DFT results

spinel MgRh2O4 (Fd-3m) (+2% biaxial strain in the (111) plane, other dimensions held) was studied in DFT-PBEsol (remark: doubtful), where its strain-induced change in total energy equals 10.24 meV atom⁻¹. Within DFT-PBE, LiAuTe (Fddd) (-3% uniaxial strain along [010]) is found to have a strain-induced change in total energy of 1.129 meV atom⁻¹ and a stress along the uniaxial loading direction (positive for tension) of -0.430 GPa. Within PET-MAD-S 1.6+D3(BJ) (machine-learned potential), CsI (Fm-3m) (+2% biaxial strain in the (111) plane) is found to have a strain-induced change in total energy of 1.226 meV atom⁻¹ and an average in-plane normal stress (+ tensile, − compressive) of 0.190 GPa. TiSi3C4 (P-4m2) (+2.4% uniaxial strain along [001]) was studied in MACE-MPA-0 (machine-learned potential), where its strain-induced change in total energy equals 3.848 meV atom⁻¹ and its stress along the uniaxial loading direction (positive for tension) equals 4.646 GPa. In8P3As5 (Pm) (+1% biaxial strain in the (001) plane) was studied in PET-OMat-S+D3(BJ) (machine-learned potential), where its strain-induced change in total energy equals 2.031 meV atom⁻¹ and its average in-plane normal stress (+ tensile, − compressive) equals 1.159 GPa. Within optB88-vdW, MgZnO2 (P3m1) (+1.5% biaxial strain in the (0001) plane, other dimensions held) is found to have a strain-induced change in total energy of 5.147 meV atom⁻¹ and an average in-plane normal stress (+ tensile, − compressive) of 4.161 GPa. Within MACE-MPA-0 (machine-learned potential), Hf2ZrTiO8 (Pmm2) (-1% biaxial strain in the (001) plane) is found to have a strain-induced change in total energy of 1.210 meV atom⁻¹ and an average in-plane normal stress (+ tensile, − compressive) of -0.949 GPa. Within DFT-PBEsol, CaCH2O3Cl (C2/m) (+2% biaxial strain in the (001) plane) is found to have a strain-induced change in total energy of 3.523 meV atom⁻¹ and an average in-plane normal stress (+ tensile, − compressive) of 2.644 GPa. Within GFN1-xTB (tight binding), omega-Ti (+1.6% biaxial strain in the (11-20) plane, other dimensions held) is found to have a strain-induced change in total energy of 10.41 meV atom⁻¹ and an average in-plane normal stress (+ tensile, − compressive) of 4.734 GPa. MoAg (P4/mmm) (+2.4% biaxial strain in the (001) plane, other dimensions held) was studied in DFT-PBEsol (remark: doubtful), where its strain-induced change in total energy equals 26.05 meV atom⁻¹. B2S2Te (I41md) (-3.6% uniaxial strain along [110]) was studied in DFT-PBE, where its strain-induced change in total energy equals 9.213 meV atom⁻¹ and its stress along the uniaxial loading direction (positive for tension) equals -4.870 GPa. An isolated sheet of PtSe2 (+0.75% biaxial strain in its plane) was studied in PBEsol+SOC, where its strain-induced change in total energy equals 1.234 meV atom⁻¹ and its avg. in-plane σ_2D (tension > 0) equals 0.731 N/m. HfSiO4 (I-4m2) (-1.5% biaxial strain in the (001) plane) was studied in RPBE, where its strain-induced change in total energy equals 4.998 meV atom⁻¹ and its average in-plane normal stress (+ tensile, − compressive) equals -4.553 GPa. Within MEAM (force field), Mn2CoNi (Pmmm) (+2.25% biaxial strain in the (100) plane) is found to have a strain-induced change in total energy of 9.829 meV atom⁻¹ and an average in-plane normal stress (+ tensile, − compressive) of 5.931 GPa. GaAlAsSb (P3m1) (+2% biaxial strain in the (0001) plane) was studied in optB88-vdW, where its strain-induced change in total energy equals 8.412 meV atom⁻¹ and its average in-plane normal stress (+ tensile, − compressive) equals 2.387 GPa. Within DFT-PBE, SiO2 (I4/mmm) (+0.5% biaxial strain in the (001) plane) is found to have a strain-induced change in total energy of 0.406 meV atom⁻¹ and an average in-plane normal stress (+ tensile, − compressive) of 0.825 GPa.